First-principles data

Formula & Symmetry & System & Method & Remark & Surface energy [J/m2] \\
\hline
Ag$_{2}$HgGeSe$_{4}$(100) surface & I-4 & - & r2SCAN+rVV10 & - & 0.43 \\
Cs$_{3}$Bi$_{2}$I$_{6}$Cl$_{3}$(01-12) surface & P-3m1 & - & r2SCAN+rVV10 & - & 0.19 \\
Cs2WSe4 & Pnma & (001) surface & r2SCAN+rVV10 & - & 0.19 \\
Ag$_{2}$SnSe$_{3}$(100) surface & Cmc2$_{1}$ & - & r2SCAN meta-GGA & - & 0.16 \\
Hf3Zn3N & Fd-3m & (111) surface & r2SCAN meta-GGA & - & 1.91 \\
Ba$_{17}$Cr$_{12}$RhS$_{36}$(10-1) surface & P1 & - & r2SCAN meta-GGA & - & 0.63 \\
BaPtSn3 & I4mm & (101) surface & r2SCAN meta-GGA & - & 0.71 \\
Fe$_{4}$Ir$_{3}$(010) surface & C2/m & - & r2SCAN meta-GGA & - & 2.47 \\
As$_{2}$Te$_{2}$S(20-1) surface & C2/m & - & r2SCAN+rVV10 & - & 0.33 \\
Sr12Ga14O33 & I-4 & (130) surface & r2SCAN meta-GGA & - & 0.88 \\
Fe3Co2Ga3 & R3m & (01-18) surface & r2SCAN meta-GGA & - & 1.55 \\
CuSbS$_{3}$(100) surface & P2$_{1}$/c & - & r2SCAN meta-GGA & - & 0.07 \\
Mn$_{3}$Pt$_{5}$(110) surface & Cmmm & - & r2SCAN meta-GGA & - & 2.07 \\
Dy$_{3}$InSe$_{2}$(01-13) surface & P-3m1 & - & r2SCAN+rVV10 & - & 1.02 \\
Ca$_{8}$Al$_{8}$O$_{19}$(010) surface & Cm & - & r2SCAN meta-GGA & - & 2.12 \\
Sc7Si2Te2 & Imm2 & (001) surface & r2SCAN+rVV10 & - & 1.15 \\
corundum-type Tl$_{2}$O$_{3}$(10-14) surface & - & - & r2SCAN meta-GGA & - & 0.85 \\
Ca11Al14O32 & C2 & (100) surface & r2SCAN meta-GGA & perhaps lowered by a distortion & 1.69 \\
Ba$_{8}$AlRh$_{7}$F$_{40}$(11-2) surface & P-1 & - & r2SCAN meta-GGA & may be polar & 0.68 \\
half-Heusler YPdSb(100) surface & - & - & r2SCAN meta-GGA & - & 1.11 \\
Ba24CrSi7O40 & I-4m2 & (112) surface & r2SCAN meta-GGA & - & 0.79 \\
In$_{2}$AlAs$_{3}$(001) surface & I-4m2 & - & r2SCAN meta-GGA & - & 0.82 \\
Pb$_{4}$Hf$_{3}$TiO$_{12}$(021) surface & Pm & - & r2SCAN meta-GGA & - & 1.01 \\
YPtSi(201) surface & Pnma & - & r2SCAN meta-GGA & - & 1.50 \\
Sn$_{2}$Ni$_{2}$Sm & P2$_{1}$/m & (101) surface plane, non-spin-polarized & r2SCAN meta-GGA & - & 1.25 \\
Mg$_{6}$Cu$_{2}$In(110) surface & Immm & - & DFT-LDA & - & 0.89 \\
La$_{2}$Ir$_{2}$Si(100) surface & C2/c & - & r2SCAN meta-GGA & - & 1.04 \\
Pb$_{2}$AuI$_{7}$(010) surface & P-1 & - & r2SCAN+rVV10 & - & 0.16 \\
Ta$_{18}$WGe$_{11}$(31-1) surface & C2 & - & r2SCAN meta-GGA & - & 1.78 \\
ZrMoMn(011) surface & Cmcm & - & r2SCAN meta-GGA & - & 2.40 \\
PbLa$_{5}$Te$_{4}$(100) surface & I4/m & - & r2SCAN+rVV10 & - & 0.79 \\
K$_{2}$InBi(010) surface & Pbcm & - & r2SCAN+rVV10 & - & 0.39 \\